Calculated properties

| crystal | symmetry | system | method | ionization energy [eV] |
|---|---|---|---|---|
| AlZnNOF6 | Pnma | (101) slab | r²SCAN | 7.62 |